With PBE0@PBE, we obtain for chalcopyrite NaPN₂ (I4̄2d) a calculated minimum vertical band gap of 7.048 eV. Calculations on InGa₂As₃ (Imm2) (+1% biaxial strain in the (010) plane) with GFN1-xTB (tight binding) yield a minimum optical phonon frequency ω_min at the Γ point (imaginary modes negative) of 40.07 cm^-1. Calculations on Cu₆Hg₃As₄S₁₂ (R3) (+1.5% uniaxial strain along [0001]) with PBE yield an average Poisson strain of -0.378 %. Calculations on PdPt₃SiGe₃ (Pm) (+1.6% biaxial strain in the (010) plane, other dimensions held) with PBEsol yield an average DOS within approximately ±0.2 eV of the Fermi level of 0.261 states/eV per atom, an E_strain of 8.493 meV per atom and an avg. in-plane stress (+ = tension) of 5.405 GPa. With PBEsol, we obtain for Ga₂AlInO₆ (R3) a calculated minimum vertical band gap of 2.668 eV. With LDA, we obtain for Ge4SSe2Te (Pm) (+2% biaxial strain in the (001) plane) an electron effective mass m* of 0.23 m0. With SCAN, we obtain for InGaAl₂N₄ (Pm) a volume per atom of 11.8 Å³/atom. Calculations on a free-standing 2D crystal of WMoO₆ with r²SCAN yield a calculated bandgap energy of 1.52 eV. With HSE06, we obtain for sodium metatantalate (R3c) a calculated minimum vertical band gap of 4.235 eV. Experimentally, NaTaO3 (orthorhombic, Pnma) has a band gap of 4.1 eV (direct). With PET-MAD-S 1.6 (machine-learned potential), we obtain for AuCuIn (Cmcm) (-1% biaxial strain in the (001) plane) a volume per atom of 16.9 Å³/atom. With PET-OMAD-S (machine-learned potential), we obtain for RuNiGe₄ (R3̄m) (+2% biaxial strain in the (10-10) plane) a volume per atom of 16.0 Å³/atom. Calculations on Sn₂Ge₃Se₂Te₃ (Cm) (-3% biaxial strain in the (001) plane) with PBEsol yield a volume per atom of 25.5 Å³/atom. Calculations on alpha-dirhodium trioxide (+1% biaxial strain in the (10-10) plane) with PBEsol yield a lattice parameter c of 14.04 Å, a theoretical density of 7.885 g/cc, an average nearest-neighbor distance ⟨dNN⟩ of 2.035 Å, a shortest center-to-vertex distance in the O coordination polyhedron of 2.035 Å, a first-shell O bond distance (max.) of 2.079 Å and a (101̄0) out-of-plane strain of -1.092 %. Experiment gives unstrained Rh2O3 (corundum type, R-3c) a = 5.11, c = 13.82 Å. Experiment gives unstrained Rh2O3 (hexagonal, R-3c) a density of 8.2 g/cm³ (298 K). With r²SCAN, we obtain for nickel monoantimonide (P6₃/mmc) (on the lattice of PdSb) an average DOS within approximately ±0.2 eV of the Fermi level of 0.604 states/eV per atom, a mean magnitude of the group velocity on the Fermi surface of 5.782 10⁵ m/s and a largest on-site spin moment of 0.000 μB. Calculations on CuInSnO₄ (Pmc2₁) with MACE-MPA-0 (machine-learned potential) yield a minimum optical phonon frequency ω_min at the Γ point (imaginary modes negative) of -165.8 cm^-1. With PBE, we obtain for Ca₂MgZn₃O₆ (R3) (-3% biaxial strain in the (0001) plane) an electron effective mass m* of 0.27 m0. Calculations on W₄GaS₈ (F4̄3m) with PBE yield a lattice parameter a of 9.810 Å, a theoretical density of 7.468 g/cc, an average nearest-neighbor distance ⟨dNN⟩ of 2.351 Å, a shortest center-to-vertex distance in the S coordination polyhedron of 2.328 Å and a first-shell S bond distance (max.) of 2.601 Å. Calculations on calcium copper titanium oxide (Im3̄) (+1.5% biaxial strain in the (001) plane, other dimensions held) with PBE yield a largest on-site spin moment of 0.559 μB, an E_strain of 6.341 meV per atom and an avg. in-plane stress (+ = tension) of 6.762 GPa. In the lab, unstrained CaCu3Ti4O12 (perovskite-like, Im-3) shows an ordered moment of 1 μB (powder, for Cu, neutron diffraction). With MACE-MPA-0 (machine-learned potential), we obtain for ScTaIr6B (F-43m) a minimum optical phonon frequency ω_min at the Γ point (imaginary modes negative) of 84.39 cm^-1. With AM05, we obtain for PdCo (R3̄m) (-2.25% biaxial strain in the (0001) plane) (remark: not the ground state) an average DOS within approximately ±0.4 eV of the Fermi level of 1.454 states/eV per atom and a largest on-site spin moment of 1.899 μB. As measured, unstrained PdCo (phase not stated) has an ordered moment of 2 μB (for Co, neutron diffraction). Calculations on Hf₄Ti₃N₇ (C2/m) (-2% uniaxial strain along [010]) with SCAN yield a calculated bandgap energy of 0.00 eV. Calculations on NbSn₂O₆ (P3̄m1) (on the lattice of NbTi2O6) with PBE yield a calculated bandgap energy of 0.00 eV. With PET-OMat-S (machine-learned potential), we obtain for TiTaRuCo (Pmmm) an enthalpy of formation of -0.39 eV atom⁻¹. Calculations on MgLaInO₄ (I4mm) with SevenNet-0 (machine-learned potential) yield a minimum optical phonon frequency ω_min at the Γ point (imaginary modes negative) of -178.2 cm^-1.